Simulation summary

## zinc blende gallium(III) arsenide (F-43m), (O_As–Si_Ga) defect complex, most stable geometry for each charge state
DD-r2SCAN results
ε(2+/0) − Ev: 0.55 eV
pressure coefficient of ε(+2/0) − EV: -61 meV/GPa
linear pressure coefficient of E_CBM − ε(+2/0): 174 meV/GPa

## wurtzite gallium(III) nitride (P6_3mc), (Fe_Ga–Si_Ga) defect complex, most stable geometry for each charge state
hybrid DFT (HSE06) results
remark: not checked against measurements
ε(+/0) − Ev: 2.17 eV
pressure coefficient of ε(+1/0) − EV: 8 meV/GPa
linear pressure coefficient of E_CBM − ε(+1/0): 30 meV/GPa